Calculated properties

We ran SevenNet-l3i5 (machine-learned potential) on calcium rhodium platinum silicide (CaRhPtSi<sub>2</sub>) (I-4m2, no. 119) and found that its cell volume per atom is 17 Å³/atom.
When sodium manganese bismuth oxide (Na<sub>3</sub>Mn<sub>2</sub>BiO<sub>6</sub>) (C2/m, no. 12) (at 10 GPa) is calculated with PBEsol, the calculated smallest valence-to-conduction band gap at the same k-point is 1.018 eV.
When PbSe2 (Pbcn) is calculated with PBE0 (remark: doubtful), the extinction coefficient at 589 nm is 0.698.
When In2PAs (P-4m2) is calculated with LDA, the Hill shear modulus is 30.99 GPa, the isotropic Young's modulus in the Voigt–Reuss–Hill (VRH) scheme is 80.33 GPa, the ΔE (vs. P3m1 phase) is -7.63 meV/atom, the ν<sub>VRH</sub> is 0.296, the Vickers hardness (empirical model) is 4.679 GPa and the longitudinal sound speed in the polycrystalline material is 4.457 km s⁻¹.
We ran SevenNet-0 (machine-learned potential) on Fe7Pt (P4/mmm) and found that its elastic stiffness constant C<sub>44</sub> is 81.49 GPa, its ν<sub>VRH</sub> is 0.414, its longitudinal sound speed in the polycrystalline material is 5.155 km s⁻¹, its transverse sound velocity v<sub>t</sub> of the polycrystalline aggregate is 1.978 km s⁻¹ and its elastic Debye temperature θ<sub>D</sub> is 288.9 K.
We ran PET-OMat-S (machine-learned potential) on Sn3Si13 (R3m) and found that its cell volume per atom is 23 Å³/atom.
When intermetallic Ti<sub>7</sub>Bi (I4/mmm, no. 139) (+3% biaxial strain in the (110) plane) is calculated with LDA (remark: doubtful: the average over energy may be far from the value at the Fermi level itself, and can even change the other way), the N(E) within ~0.2 eV of E<sub>F</sub> is 1.432 states/eV per atom.
When barium scandium hafnium oxide (Ba<sub>3</sub>Sc<sub>2</sub>HfO<sub>9</sub>) (P-3m1, no. 164) (-1% biaxial strain in the (0001) plane) is calculated with SevenNet-0 (machine-learned potential), the strain-induced change in total energy is 1.905 meV/atom and the average in-plane stress (σ<sub>xx</sub> + σ<sub>yy</sub>)/2 (tensile > 0) is -2.048 GPa.